FeW3 in Fm-3m, #225, (1 1 0) face, 8.7 Å film
functional: rVV10
magnetic moment per atom: 0.36 μB/atom

Al8FeRh2, film, in (001) orientation,, about 11 Å thick (on the ordered crystal's own axes), with Si for the outermost Al
functional: r2SCAN
calculated band gap: 0.00 eV

Br4Cl2HfIn2 in C2/m, #12
functional: MACE-MPA-0 (machine-learned potential)
E_f: -1.38 eV/atom

CuPt5 in Cmmm, #65, (0 1 0) face, 17.4 Å film
functional: r2SCAN
work function φ: 5.65 eV